{"compound": "K2NaLiSSe", "space_group": "Pmm2", "method": "vdW-DF-cx", "enthalpy of mixing ΔH_mix from the P4mm end members K2Li2SSe and K2Na2SSe [meV per atom]": 24.37}
{"compound": "ordered KNa0.25Li0.75S0.5Se0.5", "space_group": "Fmm2, no. 42", "method": "DFT (LDA)", "enthalpy of mixing ΔH_mix from the P4mm end members K2Li2SSe and K2Na2SSe [meV per atom]": 14.40}